Calculated properties

Q: What does r2SCAN+rVV10 give for ScSbS3 (space group #11)?
A: The bulk modulus is 36 GPa.

Task: estimate the r²SCAN result for the (1-10) surface of ScHf6TaGe16 (space group P1) (remark: on the HfTaGe6 side of (1−10), next to Hf and Ta).
Answer: energy of H2's fragments side by side in r2SCAN -0.45 eV

Task: estimate the r²SCAN result for Mg3ScN3 (space group #194).
Answer: formation energy -1.19 eV/atom

Q: What does r2SCAN+rVV10 give for LiB32N32 (space group P-3m1)?
A: The bulk modulus is 148 GPa.